crystal & symmetry & theory & remark & result \\
\hline
Cd3SSeTe & P3m1, #156 & DFT-r2SCAN & - & orientationally averaged effective hole mass (harmonic average) 0.244 m_0 \\
Cu2In2SeSTe2 & C2 & DFT-r2SCAN & doubtful: the gap is so narrow that the bands may be inverted & orientationally averaged effective hole mass (harmonic average) 0.380 m_0 \\
Au2Ag2Br3Cl5 & P1, #1 & HSE06+D3(BJ) & - & orientationally averaged effective hole mass (harmonic average) 1.198 m_0; mixing energy relative to AgAuCl4 and AgAuBr4 in the C2/c structure 1.487 meV atom⁻¹ \\
TiHf2S3Se3 & R3, #146 & rVV10 & doubtful: the gap is so narrow that the bands may be inverted & orientationally averaged effective hole mass (harmonic average) 0.242 m_0 \\
ZnCd2CaTe4 & R3m, #160 & DFT-PBEsol & - & orientationally averaged effective hole mass (harmonic average) 0.378 m_0 \\
NiPtZr2Ge2 & P-4m2, #115 & DFT-PBEsol & - & orientationally averaged effective hole mass (harmonic average) 0.484 m_0; Hill shear modulus 73.87 GPa; VRH-averaged elastic modulus E 191.1 GPa; C11 253.1 GPa; C12 89.69 GPa \\
Al3In2AsP4 & R3m, #160 & DFT-r2SCAN & - & orientationally averaged effective hole mass (harmonic average) 0.303 m_0 \\
BaW2S6 & C2/m & DFT-PBEsol & - & orientationally averaged effective hole mass (harmonic average) 0.559 m_0; Hill shear modulus 18.42 GPa; VRH-averaged elastic modulus E 49.06 GPa; Hill-averaged Poisson ratio 0.332; longitudinal wave velocity of the polycrystalline aggregate 3.717 km s⁻¹ \\
LuLiSiCO6 & R3, #146 & WC & - & orientationally averaged effective hole mass (harmonic average) 2.304 m_0 \\
HfAg3NaSe4 & P-43m, #215 & DFT-r2SCAN & - & orientationally averaged effective hole mass (harmonic average) 0.665 m_0 \\
MgGeN2 & I-42d, #122 & GLLB-SC & - & orientationally averaged effective hole mass (harmonic average) 0.627 m_0 \\
LiNaSO4 & I-4, #82 & DFT (LDA) & doubtful & orientationally averaged effective hole mass (harmonic average) 7.493 m_0 \\